Simulation summary

Ag3NSeO3 [R3c]; HSE06; volume 15.7 Å³ per atom